Computed values

Q: What does MACE-MPA-0 (machine-learned potential) give for a neutral Si vacancy (site 4 of 6) in Si6Ge5Sn (P1) (24-atom cell, from the pure elements)?
A: The formation enthalpy is 1.27 eV.

Q: What does GGA-PBEsol give for a neutral Be-on-Si antisite in chalcopyrite BeSiN2 (supercell size: 32 atoms, reference: pure elements)?
A: The formation enthalpy is 4.98 eV.

Task: estimate the GGA-PBE result for a neutral Hf-site vacancy in HfSnO4 (P-421m) (supercell size: 48 atoms, reference: pure elements) (remark: doubtful: it includes the strain energy of another functional's geometry).
Answer: formation enthalpy 17.44 eV

Task: estimate the GGA-PBE result for a neutral Ge vacancy (site 2 of 2) in GeSi2C2Sn (P3m1) (48-atom cell, from the pure elements).
Answer: formation enthalpy -1.07 eV